First-principles data

rock-salt PbSe [Fm3̄m] by PBE -> calculated Eg 0.44 eV; vs expt.: band gap 0.28 eV (direct)